With HSE06 hybrid DFT, we obtain for a substitutional O at the N dangling-bond site (two Si neighbours) close to the Si$_{3}$N$_{4}$/GaN polar-face interfaces (2.5 Å into amorphous Si$_{3}$N$_{4}$ from interface 2 (N face, (000$\bar{1}$), of GaN)) (remark: one site in one model; one charge is only metastable; the glass itself may hold the carrier; its depth differs with its charge; this method missed its lab check) a Fermi level position above the GaN VBM where the stable charge state changes between 0 and -1 of 3.83 eV and a Fermi level position above the GaN VBM where the stable charge state changes between 0 and -2 of 3.70 eV.
With RPBE//rev-vdW-DF2, we obtain for the elementary step Al(CH$_{3}$)$_{3}$* ⟶ Al(CH$_{3}$)$_{2}$* + CH$_{3}$* on RuAl(100) (Al termination) precovered with 11.2 CO/nm² (periodic surface cell of 1.07 square nanometres) (remark: this method puts whole depositions too far uphill; it may split as it lands; the layer rearranges into a higher form than its reference, and a lower one may exist; an adsorbed state may be short-lived) a reaction energy relative to isolated adsorbed species, without coadsorbate interactions of 4.36 eV.
With PBE0-D3(BJ)/SMD//B3LYP-D4, we obtain for the aqueous cleavage of the Ge-Ge bond of Ge(GeH$_{3}$)$_{3}$-GeH$_{3}$ (a cluster model of germanium) by HF with H$_{3}$O⁺ (3 explicit H2O added, c(etchant) = 1 mol/L, etchant parts already associated, dissociative) (remark: this method missed its lab check) a G(reactant complex) − G(separated reactants) at 25 °C of 26.9 kJ/mol, a Gibbs energy of the first transition state relative to the separated reactants (Ge-Ge breaks and 2 H transfers, 25 °C) of 169.4 kJ/mol, a G(intermediate) − G(separated reactants) at 25 °C (bond cleaved, no new bond in its place) of 129.3 kJ/mol, a ΔG‡ of TS2 measured from the separated reactants at 25 °C (Ge–F formation with 2 H transfers) of 131.8 kJ/mol and a Gibbs free energy of the product complex relative to the separated reactants at 25 °C of 53.6 kJ/mol.
Calculations on a Si monovacancy near the interface between Si$_{2}$N$_{2}$O and Si(001) (site with 4 bonded Si neighbours, 3.5 Å into Si from interface 1) with TASK (remark: one site in one model; a nearby site is lower; a lower state of another sort isn't counted; a broken-symmetry spin state; the same calculation in HSE06 missed its lab check) yield an ε(0/-1) − E$_{VBM}$, Si of 0.50 eV and an ε(-1/-2) − E$_{VBM}$, Si of 0.91 eV.
Calculations on an H atom (neighbours In at 1.84 Å (which has 4 O), In at 1.91 Å (5 O); nearest O at 2.52 and 2.77 Å) at an O vacancy with one H 2.4 Å away (charge 0; as H on metal; the missing O was bonded to 2 In, 1 Ga and 1 Zn; the metals nearest to the vacant site are In at 2.0 Å, In at 2.0 Å, In at 2.6 Å, In at 3.3 Å and Ga at 3.5 Å) in amorphous oxide with a metal composition of In:Ga:Zn = 5:1:3 with r2SCAN meta-GGA (remark: a learned potential made the glass; the structure isn't a minimum in HSE06; it may ionize in a larger cell; this form is never the stable one in HSE06) yield a spin-up minus spin-down s-electron count in the atomic PAW sphere of 0.008 electrons.
Calculations on the Ti-Sc pair (Ti$_{\mathrm{Hf}}$–Sc$_{\mathrm{Hf}}$) in ferroelectric orthorhombic hafnium dioxide (charge 0, spin 1/2, about C1 symmetry, nucleus: Hf with 7 O at 2.03 to 2.26 Å, 4.65 Å from the atom with the most spin) with DD-PBE0 on HSE06 geometries (remark: hardly checked against measurements for such a metal; a lower, rearranged state exists; the electron may be partly the host's own; the isotropic part lacks core polarization) yield an isotropic hyperfine coupling constant of ¹⁷⁷Hf of 3.10 MHz and an axial part (A∥ − A$_{iso}$)/2 of the ¹⁷⁷Hf hyperfine tensor of 0.93 MHz.
Calculations on the H-Y pair (H$_{\mathrm{i}}$–Y$_{\mathrm{Zr}}$) in hafnium zirconate (space group Pc, #7) (N↑ − N↓ equivalent to 1 μB at q = -1 and 0 μB at q = -2, higher-lying local minimum at q = -2) with HISS (remark: one charge is never the lowest (negative U); this method missed its lab check) yield a trap level E$_{t}$ − E$_{v}$ (−/2−) of 3.50 eV and a trap depth E$_{c}$ − E$_{t}$ (−/2−) of 2.99 eV.
With r2SCAN meta-GGA, we obtain for an O atom (bonded to 2 In and 2 Zn; 3.86 Å from the defect) at an O vacancy with one H 2.4 Å away (charge -1; as H on metal; the missing O was bonded to 1 In and 2 Zn; the metals nearest to the vacant site are Zn at 1.5 Å, Zn at 1.6 Å, In at 2.4 Å, Zn at 2.8 Å and Zn at 2.9 Å) in amorphous In-Ga-Zn oxide (In:Ga:Zn = 5:1:6) (remark: not checked against measurements; a learned potential made the glass; it may ionize in a larger cell; metals trap two of the electrons, and in HSE06 such forms are almost never as stable as charge +1; without the cell's charged background, about 0.2 eV higher per unit of positive charge; with the core hole its sign may differ) an initial-state O 1s core-level binding energy shift relative to the O average in the defect-free film of -0.21 eV and an initial-state O 1s core-level binding energy shift relative to the same atom in the defect-free structure of 0.06 eV.
Calculations on interstitial Pd (Pd$_{\mathrm{i}}$) diffusion in TiAlN$_{2}$ (space group I4$_{1}$/amd, #141) (alloy with an ordered atomic arrangement) with RPBE on r²SCAN geometries (remark: not checked against measurements) yield a migration energy along [100] of 1.62 eV, a 3D migration barrier of 1.78 eV and a solution energy at the highest saddle point, relative to bulk Pd of 10.03 eV.
With r²SCAN-D4//ωB97X-D3(BJ), we obtain for the gas-phase protolysis IrCl3 + H2O2 → Ir(OOH)Cl2 + HCl (remark: the same calculation in ωB97M-V missed its lab check on transition metals' reaction enthalpies; a ground state's spin is unsure; strong spin-orbit coupling is left out) a ΔH$_{r}$(T = 298 K) of -1.2 kJ/mol.
Calculations on Ru on Al's site in α-Al2O3 (space group R-3c) (charge +2, spin 3/2, about C3 symmetry, nucleus: Ru with 6 O at 1.89 to 1.96 Å, part of the defect and with the most spin) with HSE06 hybrid DFT (remark: transition-metal guests' couplings missed their lab check; the orbital term is left out, and may be large) yield a principal ¹⁰¹Ru hyperfine coupling constant of smallest magnitude of 69.1 MHz, an A(¹⁰¹Ru) principal component of intermediate magnitude of 69.9 MHz, a principal component of the ruthenium-101 hyperfine interaction with the greatest magnitude of 69.9 MHz and an A$_{iso}$ core-polarization term for ¹⁰¹Ru of 20.7 MHz.
With RPBE on r²SCAN geometries, we obtain for an interstitial Be atom in tantalum disilicide (space group P6$_{2}$22, #180) (remark: not checked against measurements) a solution energy of Be relative to bulk Be of 1.72 eV.
With r²SCAN on r²SCAN+rVV10 geometries, we obtain for a surface Si atom (bonded to 3 N, and to Cl of the adsorbate; 0.4 Å above the adsorbate-free surface's top heavy atom; one of 2 alike) beside intact adsorbed HfCl4 on bare (10$\bar{1}$0)-oriented β-Si$_{3}$N$_{4}$ surface (adsorbed at an areal density of 0.76/nm²) (remark: partly dissociated, with a bond stretched by over 18%; at best metastable, as a reacted form is lower) a ground-state Bader charge of Si of 3.04 e and a Bader charge on Si in the core-hole state, including the charge of the hole of 2.86 e.
With optB88-vdW//rev-vdW-DF2, we obtain for the elementary step HCOOH* ⟶ HCOO* + H* on a Ru(10$\bar{1}$5) surface precovered with 4-isopropyltoluene at 0.6 nm⁻² (1.69 nm² cell, cymene: p-cymene) (remark: not checked against measurements; an adsorbed state may be short-lived; the search may have missed a lower arrangement of the layer) a reaction energy relative to isolated adsorbed species, without coadsorbate interactions of -1.39 eV.
Calculations on Pd diffusing by the vacancy mechanism in niobium trialuminide (space group I4/mmm, #139) (substitutional on the Al site, paired with V_Al) with PBEsol on r²SCAN geometries (remark: the same calculation in r2SCAN missed its lab check) yield an extrinsic diffusion activation energy (fixed vacancy concentration) of 2.20 eV.
With optB86b-vdW on r²SCAN geometries, we obtain for Mn migration by the vacancy mechanism in HfB2 (space group P6/mmm) (on Hf's site, paired with a vacancy of Hf, rich limits set by the pure elements or spontaneous vacancies, ignoring other compounds) (remark: the same calculation in r2SCAN missed its lab check; may not be converged with the cell's size; diffusion in real samples may be far faster) an E$_{a}$ for diffusion, equilibrium c$_{v}$, Hf-rich of 10.01 eV and an E$_{a}$ for diffusion, equilibrium c$_{v}$, B-rich of 6.89 eV.